First-principles data

crystal  symmetry  case  lab value  functional  remark  electron band mass [m0]
cubic GaAs  -  -2.4% equibiaxial strain in (001), other strain components zero  unstrained GaAs (cubic, F-43m): electron mass 0.067 m_e (300 K)  PBE  -  0.03
Mg2Zn3S5  R3m, No. 160  +1.5% biaxial strain parallel to (0001)  -  PBE  -  0.20
W2Mo2Se5Te3  P3m1, No. 156  +3.6% shear, axes [11-20] and [1-100]  -  LDA  doubtful: the gap is so narrow that the bands may be inverted  0.69
ScInAl2N4  P-42m, No. 111  -  -  rVV10  -  0.27
AgCuS  Cmcm, No. 63  under an applied pressure of 5 GPa  -  PBEsol  doubtful  0.34
Ti3SiO8  C2/m, No. 12  -0.8% biaxial strain parallel to (001)  -  GFN1-xTB (tight binding)  doubtful  1.55
Cs2SnPbI6  P4/m, No. 83  -  -  PBEsol  -  0.16
PbZn5S6  P3m1, No. 156  -  -  PBEsol  -  0.82
TaOBr3  C2/m  -  -  rVV10  -  1.79
HfTi3O8  Pm, No. 6  +1% biaxial strain parallel to (001)  -  PBEsol  -  1.40
BaAg2SnS4  I222, No. 23  +2.25% shear, axes [100] and [010]  -  revPBE  -  0.35
HfZrTi2O8  C2/m, No. 12  -0.5% biaxial strain parallel to (100)  -  r2SCAN  -  0.96
BaAl2ZrO6  R32, No. 155  under an applied pressure of 1.5 GPa  -  PBE  -  1.17
SiO2  Ima2, No. 46  -0.8% biaxial strain parallel to (001)  SiO2 (amorphous): electron mass 0.5 m_e (film, tunnelling effective mass, thermally grown thin oxide, Fowler-Nordheim tunnelling)  PBEsol  -  0.61
ZnSiN2  R3m, No. 160  -  -  PBE  -  0.20
MgZnO2  R-3m  -2% biaxial strain in the (0001) plane  -  WC  -  0.27